Computed values

Within LDA, VMo2TaS8 (No. 187) is found to have a density of states within about 0.4 eV of the Fermi level of 0.353 states/eV per atom, a spin polarisation near the Fermi level of -6.14 % and a largest spin moment on one atom of 0.572 μB.
Cr6SnSi (Pm-3) was studied in OFR2, where its density of states within about 0.4 eV of the Fermi level equals 0.836 states/eV per atom.
Within HSE12s, Sc6InAl5 (C2/m) is found to have a density of states within about 0.4 eV of the Fermi level of 0.395 states/eV per atom.
Within optB88-vdW, Ti2VN3 (P21/m) is found to have a density of states within about 0.4 eV of the Fermi level of 0.512 states/eV per atom.
Within PBEsol, HfNi6Si4 (No. 187) (remark: doubtful: the average over energy may be far from the value at the Fermi level itself, and can even change the other way) is found to have a density of states within about 0.4 eV of the Fermi level of 0.474 states/eV per atom.
A phosphorus dopant on a carbon site (PC) in alpha-Ti3AlC2 (site fraction 1/16) was studied in r2SCAN+SOC, where its density of states within about 0.4 eV of the Fermi level equals 0.311 states/eV per atom.
A neutral native copper interstitial (Cu_i) in K2AgCuF6 (No. 139) (30-atom simulation cell) was studied in optB88-vdW, where its density of states within about 0.4 eV of the Fermi level equals 0.348 states/eV per atom.
A neutral missing silver atom (VAg) in Co2AgAl4 (No. 166) (28-atom simulation cell) was studied in r²SCAN, where its density of states within about 0.4 eV of the Fermi level equals 0.474 states/eV per atom, its spin polarisation near the Fermi level equals -29.63 %, its net spin moment of the cell equals 7.54 μB and its largest spin moment on one atom equals 1.107 μB.
A sulfur dopant on an oxygen site (SO) (4-fold site) in NaBa2Ta3O9 (No. 164) (site fraction 1/18) was studied in r²SCAN, where its density of states within about 0.4 eV of the Fermi level equals 0.211 states/eV per atom.
As substituting for W in D019 WCo3 (P63/mmc) (1 in 6) was studied in BEEF-vdW, where its density of states within about 0.4 eV of the Fermi level equals 0.909 states/eV per atom, its spin polarisation near the Fermi level equals -7.28 %, its net spin moment of the cell equals 6.322 μB and its largest spin moment on one atom equals 0.430 μB.
A neutral missing zirconium atom (VZr) (14-fold site) in Zr6IrTe2 (No. 157) (27-atom simulation cell) was studied in PBEsol, where its density of states within about 0.4 eV of the Fermi level equals 0.767 states/eV per atom.
Within r²SCAN, a tin dopant on a molybdenum site (SnMo) in MoP (No. 156) (site fraction 1/18) is found to have a density of states within about 0.4 eV of the Fermi level of 0.418 states/eV per atom.
Within r²SCAN, a strontium dopant on a europium site (SrEu) in EuPt4In (No. 216) (site fraction 1/4) is found to have a density of states within about 0.4 eV of the Fermi level of 1.139 states/eV per atom, a spin polarisation near the Fermi level of 68.31 %, a net spin moment of the cell of 19.95 μB and a largest spin moment on one atom of 6.371 μB.
Within BEEF-vdW, In8Bi4SeS3 (C222) is found to have a density of states within about 0.4 eV of the Fermi level of 0.327 states/eV per atom.
V2Al3 (No. 12) was studied in LDA, where its density of states within about 0.4 eV of the Fermi level equals 0.520 states/eV per atom.
Within r2SCAN+rVV10, a neutral cobalt-on-nickel antisite defect (CoNi) in ScCo2NiC (No. 123) (30-atom simulation cell) is found to have a density of states within about 0.4 eV of the Fermi level of 0.635 states/eV per atom.
Within PBEsol, a neutral missing nitrogen atom (VN) (next to 6 Nb) in Nb5WC2N4 (No. 44) (24-atom simulation cell) is found to have a density of states within about 0.4 eV of the Fermi level of 0.296 states/eV per atom.
Sr2PdAuZn2 (No. 26) was studied in r²SCAN, where its density of states within about 0.4 eV of the Fermi level equals 0.494 states/eV per atom and its energy of mixing from SrPdZn and SrAuZn in the Pnma structure equals 4.304 meV/atom.
A neutral Ti-on-Nb antisite in TiNbMo6 (P4/mmm) (32-atom cell) was studied in PBEsol, where its density of states within about 0.4 eV of the Fermi level equals 0.670 states/eV per atom.
A neutral native lanthanum interstitial (La_i) in MgLaSb2 (No. 129) (64-atom simulation cell) was studied in BLYP, where its density of states within about 0.4 eV of the Fermi level equals 0.476 states/eV per atom.
Within PBEsol, ordered Zr0.25Ti0.75N (No. 139) is found to have a density of states within about 0.4 eV of the Fermi level of 0.423 states/eV per atom.
MgAl11N8As4 (No. 156) (middle pair) was studied in HSE06, where its density of states within about 0.4 eV of the Fermi level equals 0.068 states/eV per atom.
SrRuIr2Ga4 (No. 166) was studied in HSE06, where its density of states within about 0.4 eV of the Fermi level equals 0.282 states/eV per atom.
Within r2SCAN+D4, a neutral missing copper atom (VCu) (7-fold site) in Ca3Cu7Zn2 (No. 12) (36-atom simulation cell) is found to have a density of states within about 0.4 eV of the Fermi level of 0.443 states/eV per atom.